compound, symmetry, theory, remark, enthalpy of formation [eV per atom], expt.
Ti2Ru3Ga, P4/mmm, PBEsol, -, -0.7, -
Er3CdN, Pm-3m, r2SCAN, -, -1.0, -
Cu2Al3, I4/mmm, PBEsol, -, -0.1, -
NbZrN2, P-6, HSE06, doubtful: it includes the strain energy of another functional's geometry, -1.4, -
VGeAs, I4mm, SCAN, -, -0.2, -
cubic BaSi2, -, SCAN, doubtful: it includes the strain energy of another functional's geometry, -0.4, BaSi2 (Pnma): formation enthalpy = -36.6 kcal/mol (298 K)
Li3PTe4, I-43m, LDA, doubtful: it includes the strain energy of another functional's geometry, -0.4, -
CdZnRh10, I4/mmm, PET-OMat-S (machine-learned potential), -, 0.0, -
BiCdCa, I4/mmm, HSE06, -, -0.6, -
Na2HOCl, P21/m, PBEsol, -, -1.6, -
PtFe5, Cmmm, PET-OMat-S (machine-learned potential), -, -0.1, -
SnZn2SiSbAs3, P1, PBEsol, -, -0.1, -
Sb2Se2BrCl, Cm, r2SCAN+D3(BJ), -, -0.6, -
Cr2InB, P63/mmc, HSE06, doubtful, 0.4, -
BiLiCl6, P312, LDA, -, -1.0, -
GaNiAs, P4/nmm, PBEsol, -, -0.2, -